First-principles data

Crystal & Case & Functional & Remark & Result \\
\hline
H2S adsorbed on β-Si3N4(0001) with 6.0 Si-H and 6.0 NH per nm² & coverage 0.67 per nm², intact & rev-vdW-DF2//r2SCAN+rVV10 & not checked against measurements & adsorbate binding energy E$_b$ (more negative = stronger binding) -0.25 eV \\
SF$_6$ on clean Si(100)-p(2×2) with buckled dimers & 0.85 intact molecules per nm² & r2SCAN+rVV10 & this method missed its lab check; at best metastable, as a reacted form is lower in r2SCAN+rVV10 & adsorbate binding energy E$_b$ (more negative = stronger binding) -0.26 eV \\
Ti(NMe2)4 adsorbed on bare Ru(0001) & 0.99 intact molecules per nm² & vdW-DF2 & the same calculation in r2SCAN+rVV10 missed its lab check & adsorbate binding energy E$_b$ (more negative = stronger binding) -1.56 eV \\
HfCl$_4$ adsorbed on an α-cristobalite SiO$_2$(101) slab carrying 4.9 Cl per nm² & 0.61 intact molecules per nm² & HSE06-D3//r2SCAN+rVV10 & not checked against measurements & adsorbate binding energy E$_b$ (more negative = stronger binding) -0.50 eV \\
HBr-adsorbed hydroxylated anatase TiO$_2$ (001) surface, 4.7 terminal OH groups/nm² & 0.78 intact molecules per nm² & ωB97M-V//r2SCAN+rVV10 & not checked against measurements; the real surface's reconstruction is left out; at best metastable, as a reacted form is lower in r2SCAN+rVV10 & adsorbate binding energy E$_b$ (more negative = stronger binding) -0.32 eV \\
HF(ads) on F-precovered Mo(321) with an F areal density of 10.8 × 10^14 cm⁻² & 1.11 nm² surface supercell & rev-vdW-DF2 & this method missed its lab check on clean surfaces & adsorption energy ΔE$_{ads}$ (exothermic negative) -0.24 eV \\
SiMe3(OH) adsorbed on amorphous HfO2 with 6.7 OH per nm² & coverage 0.84 per nm², intact & rev-vdW-DF2//r2SCAN+rVV10 & not checked against measurements; one small patch, and a learned potential made the glass & adsorbate binding energy E$_b$ (more negative = stronger binding) -1.11 eV \\
ClF$_3$ + clean bixbyite In$_2$O$_3$(111) system & 0.56 intact molecules per nm² & r2SCAN+rVV10 & not checked against measurements; partly dissociated, with a bond stretched by over 18%; at best metastable, as a reacted form is lower in r2SCAN+rVV10 & adsorbate binding energy E$_b$ (more negative = stronger binding) -1.75 eV \\
F atom adsorbed on the clean Pd(111) surface & θ = 0.95 nm⁻² & RPBE & the same calculation in r2SCAN+rVV10 missed its lab check & adsorbate binding energy E$_b$ (more negative = stronger binding) -2.91 eV; ΔE$_{ads}$ relative to ½ F$_2$(g) -1.92 eV \\
Si(OEt)4 adsorbed on Si0.5Ge0.5(100)-(2×1), with one Cl on each dimer atom & 0.82 intact molecules per nm² & r2SCAN+rVV10 & not checked against measurements; one random arrangement of the alloy & adsorbate binding energy E$_b$ (more negative = stronger binding) -0.61 eV \\
SiH$_3$Br/MoSi$_2$(10-11) (hexagonal phase, Si termination) & - & optB88-vdW//rev-vdW-DF2 & the same calculation in rev-vdW-DF2 missed its lab check & adsorption energy ΔE$_{ads}$ (exothermic negative) -0.47 eV; ΔE$_{form}$ with SiH$_4$, HBr and H$_2$ gases as the energy reference -1.23 eV \\
AsH$_3$ on the bare iridium (111) surface & 0.98 intact molecules per nm² & r2SCAN+rVV10 & this method missed its lab check; at best metastable, as a reacted form is lower in r2SCAN+rVV10 & adsorbate binding energy E$_b$ (more negative = stronger binding) -1.60 eV \\